Simulation summary

* O/Ni(111) at +4.8% strain: BEEF-vdW (VASP) O adsorption energy at 1/4 ML -2.35 eV, upright O vibration at 1/4 ML 424 cm⁻¹
* O/Mo(110) at -3% strain: the mean of r2SCAN and BEEF-vdW O adsorption energy at 1/4 ML -4.18 eV, O adsorption energy from 1/4 to 1/2 ML -3.80 eV, change in work function at 1/4 ML 0.06 eV, upright O vibration at 1/4 ML 506 cm⁻¹, energy of swapping the top two layers under oxygen 0.00 eV/atom